First-principles data

formula, symmetry, theory, optical absorption edge at 1 μm⁻¹ (direct transitions only) [eV], calculated absorption onset energy minus bandgap [eV], optical absorption edge at 10 μm⁻¹ (direct transitions only) [eV], α_dir(589 nm) [per μm], ideal solar conversion efficiency of a 0.5 micron thick PV cell without phonon-assisted absorption [%]
triclinic C6H10N18O2, P-1, r²SCAN+rVV10 shifted to the HSE06 gap, 4.04, 0.05, 4.38, 0.00, 0.0